unsupported 4-cation-layer (101) slab cleaved from ferroelectric o-Hf0.5Zr0.5O2 (Pca21), P ∥ c, alternating Hf/Zr planes, 1 × (OH⁻ on the P+ face, H⁺ on the P− face) adsorbed per 37 Å² by r2SCAN+rVV10 (remark: not checked against measurements; the bare film is only metastable; sensitive to the arrangement of H) => change in ionisation energy from the bare film (from the bulk band edge, mean of both faces) 0.08 eV
freestanding (001)-oriented tetragonal ZrO2 (P42/nmc) thin film with a thickness of 6 cation layers, orientation given for a 3.6 × 3.6 × 5.2 Å bulk cell, each surface carrying 4 adsorbed H2O per 26 Å² by r2SCAN+rVV10 (remark: not checked against measurements; the bare film is only metastable; it may have no barrier to the lower form; some molecules are loosely bound and turn easily; sensitive to the arrangement of H; only metastable) => change in ionisation energy from the bare film (from the bulk band edge, mean of both faces) -0.59 eV